{"compound": "antiferrodistortive SrTiO3", "system": "W substitutional on Ti (W_Ti), charge +1, spin 1/2, about C1 symmetry, nucleus: Ti with 6 O at 1.88 to 2.03 Å, 3.95 Å from the atom with the most spin", "method": "DD-PBE0 on HSE06 geometries", "remark": "hardly checked against measurements for such a metal; some of the distortion may be the host's own; the orbital term is left out, and may be large", "dipolar hyperfine constant T for ⁴⁷Ti (A∥ = a_iso + 2T) [MHz]": 1.19}